First-principles data

zinc cyanamide [No. 166] by HSE06 => density 4.048 g/cm³, mean distance to the nearest neighbour 1.465 Å, lattice constant a 3.269 Å, lattice constant c 14.02 Å, mean distance from Zn to its 6 nearest neighbours 2.191 Å
Ti8VMo [P4/n], 2 + 2 superlattice by r²SCAN => density 5.270 g/cm³, mean distance to the nearest neighbour 2.647 Å, lattice constant a 7.185 Å, lattice constant c 6.467 Å, mean distance from Mo to its 8 nearest neighbours 2.643 Å, mean distance from V to its 8 nearest neighbours 2.681 Å
ZnCdSb2P2 [No. 6], superlattice, 2/2 stacking by PBEsol => density 6.258 g/cm³, mean distance to the nearest neighbour 2.615 Å, lattice constant a 6.910 Å, lattice constant b 3.662 Å, lattice constant c 10.26 Å, β of the conventional cell 98.83 °
Ca6SnGeO2 [No. 51], superlattice, 2/2 stacking by HSE06 => density 3.531 g/cm³, mean distance to the nearest neighbour 2.575 Å, lattice constant a 6.760 Å, lattice constant b 4.778 Å, lattice constant c 13.51 Å, mean distance from Sn to its 12 nearest neighbours 3.399 Å